Simulation summary

When O_{i} in ordered Hf0.5Zr0.5O2 (Pc) (polar orthorhombic phase, Hf and Zr in alternate (001) planes, charge +1, spin 1/2, about C1 symmetry, nucleus: Zr with 7 O at 2.03 to 2.28 Å, 4.57 Å from the atom with the most spin) is calculated with DD-PBE0 on HSE06 geometries (remark: this charge is never the stable one; the isotropic part lacks core polarization), the anisotropic component (A∥ − A_iso)/2 of the ⁹¹Zr hyperfine tensor is -0.76 MHz. We ran DD-PBE0 on HSE06 geometries on N on O's site next to interstitial H in monoclinic ZrO2 (P21/c) (charge +1, spin 1/2, on the O site with 3 Zr at a mean 2.09 Å, about C1 symmetry, nucleus: Zr with 6 O at 2.05 to 2.23 Å and 1 N at 2.37 Å, 2.37 Å from the atom with the most spin) (remark: this charge is never the stable one; the isotropic part lacks core polarization) and found that its anisotropic component (A∥ − A_iso)/2 of the ⁹¹Zr hyperfine tensor is -4.26 MHz.